First-principles data

When the point defect Cu_{Ti} in anatase (TiO2) (charge 0, spin 3/2, about C2v symmetry, nucleus: Cu with 6 O at 1.96 to 2.02 Å, part of the defect and with the most spin) is calculated with HSE06 (remark: transition-metal guests' couplings missed their lab check; a lower, rearranged state exists; the orbital term is left out, and may be large), the axial hyperfine parameter b of copper-63 (A∥ = a_iso + 2b) is -3.30 MHz. We ran a collision-limit estimate on r²SCAN-D4//PBE0-D3(BJ) with Lindemann falloff on the gas-phase reaction CF2CO → CF2 + CO (remark: not checked against measurements) and found that its log10 of the upper limit to the rate constant in s⁻¹ at 300 °C in 100 Pa of N2 is 5.1. We ran r²SCAN on the 13 O atoms (those within 4 Å of the defect) at an O vacancy holding one H (charge -1; as H on metal; the missing O was bonded to 1 In, 1 Ga and 1 Zn; nearest metals Zn at 2.0 Å, In at 2.1 Å, Ga at 2.2 Å, Ga at 2.6 Å and Ga at 2.9 Å) in InGaZnO4 in the amorphous state (remark: not checked against measurements; a learned potential made the glass; it may ionize in a larger cell; metals trap two of the electrons, and in HSE06 such forms are almost never as stable as charge +1; without the cell's charged background, about 0.2 eV higher per unit of positive charge) and found that its average O 1s XPS binding-energy shift (initial-state approximation, referenced to the same atoms without the defect) is -0.09 eV. We ran r²SCAN on r²SCAN+rVV10 geometries on one Kr atom in amorphous SiBCN containing 8 atomic percent hydrogen (modeled as Si28B24N54C8H10) (at one cell's lowest site, centred 2.6 Å from the nearest atom of the undisturbed glass, closest contact Kr to H 2.64 Å) (remark: not checked against measurements; the glass is a bond-switching model) and found that its solution energy (relative to the free gas, negative if bound) is 0.32 eV.